| Formula | Case | Theory | Result |
|---|---|---|---|
| rhombohedral alite (Ca3SiO5) | neutral Ca vacancy (V_Ca) (site 1 of 3), 27-site supercell, all Δμ = 0 relative to the elemental phases | GGA-PBEsol | formation energy 8.01 eV |
| beta-Sn3N4(0001) surface | 6.9 Å thick film | GGA-PBEsol | mean distance to the nearest neighbour 2.062 Å; distance between the film's outermost nuclei 7.337 Å; shortest distance between two atoms 2.046 Å |